initially bare rutile TiO2(110), after adsorbing 7.8 HBr per nm², removal of one surface atom as H2O(g), 1.15 nm² cell by rev-vdW-DF2//r²SCAN+rVV10 (remark: not checked against measurements; a rebuilt layer, which a real surface needn't reach; an upper bound; sensitive to the slab's thickness) -> removal energy (at the easiest site found, with any ligands taken from the surface) 0.70 eV
vitreous Hf2Si2O5N2, reaction Hf-O + H2 → Hf-H + H-O of one molecule with one Hf-O bond, at one 2.11 Å bond picked for a low product, with the attacked Hf bonded to 4 O and 2 N, and the leaving O to 3 Hf at angles of 91° and 122° to the bond, in the product by r²SCAN+rVV10 (remark: a learned potential made the glass; other bonds change too) -> Bader charge of the attacked Hf 2.46 e, Bader charge of the leaving O -1.33 e, Bader charge of the molecule's attacking H -0.59 e, Bader charge of the transferred H 0.68 e
β-Si3N4(0001) with 6.0 NH2 and 6.0 NH per nm², band of the bend of NH bonded to two Si (the 3rd highest in wavenumber of 3 such; one mode per cell) at the reacting site after the step N-H* + HfBr4 → N-HfBr3* + HBr, 1.5 nm² cell by rev-vdW-DF2 (remark: such values missed their lab check in r2SCAN+rVV10; the product may have lower forms) -> harmonic wavenumber 795 cm-1
Au (space group Fm-3m), interstitial nitrogen diffusion by r²SCAN+rVV10 + harmonic transition-state theory on rescaled r²SCAN geometries and vibrations (remark: the same calculation in r2SCAN missed its lab check on diffusivities) -> log10 of the diffusivity in m²/s (100 °C) -15.3, log10 of the diffusivity in m²/s (400 °C) -11.3, log10 of the diffusivity in m²/s (800 °C) -9.4, activation energy of diffusion (Arrhenius slope at 400 °C) 0.68 eV, log10 of the diffusion prefactor D0 in m²/s (400 °C) -6.2